DFT results

HSE06 on r2SCAN+rVV10 geometries predicts that a slab model of the orthorhombic Pbcn ZrO2 (100) surface (free-standing, 6 cation layers) (orientation given for a 5.0 × 5.6 × 5.2 Å bulk cell, each surface carrying 2 adsorbed H2O per 29 Å²) (remark: the same calculation in r2SCAN+rVV10 missed its lab check; the Pbcn crystal isn't quite a minimum; the bare film is only metastable) has an integral adsorption energy per H2O, starting from the uncovered film (negative for exothermic uptake) of -1.800 eV. r2SCAN on r2SCAN+rVV10 geometries predicts that a free-standing (010) film of 6 cation layers cut from polar orthorhombic (Pca21) HfO2 (polar axis c, with 2 NH3 taken up on each face per 26 Å² cell) (remark: not checked against measurements; the bare film is only metastable) has an integral adsorption energy per NH3, starting from the uncovered film (negative for exothermic uptake) of -1.291 eV. PBEsol on r2SCAN+rVV10 geometries predicts that a free-standing (001) film of 6 cation layers cut from tetragonal (P42/nmc) Hf0.5Zr0.5O2 (indexed on a 3.6 × 3.6 × 5.2 Å cell, Hf and Zr in alternate planes, with 1 × (O replaced by 2 Cl) on each face per 26 Å² cell) (remark: not checked against measurements; the bare film is only metastable; it may have no barrier to the lower form; only metastable) has a formation energy of the Cl-substituted slab from the clean slab and HCl with loss of H2O, per O replaced by 2 Cl (negative if favourable) of -0.376 eV. LDA on r2SCAN+rVV10 geometries gives a free-standing (0001) film of 6 cation layers cut from wurtzite (P63mc) ZnO (2×2 cell, with 1 × (F⁻ added on the positive face and H⁺ added on the negative face) per 36 Å² cell) (remark: not checked against measurements; unsure, as the film's gap is nearly or fully closed in r2SCAN+rVV10; includes the effect of the field from its faces' net charge; the bare film is only metastable) a formation energy per pair of surface charges from the clean film and HF (negative when energetically favoured) of -3.522 eV. r2SCAN+rVV10 predicts that a freestanding (001)-oriented film of θ-phase Al2O3 (C2/m, 6 cation layers thick) (hkl for a 11.8 × 2.9 × 5.6 Å cell, 2×1 in-plane cell, +2 HCl per face per 34 Å²) (remark: not checked against measurements) has an integral adsorption energy per HCl, starting from the uncovered film (negative for exothermic uptake) of -2.405 eV.